DFT results

Li2HgSiS2Se2 in Fmm2 by HISS+SOC → average volume per atom 22 A^3/atom
Cd₇S₂Se₃Te₂ in #160 by r²SCAN+rVV10 → average volume per atom 29 A^3/atom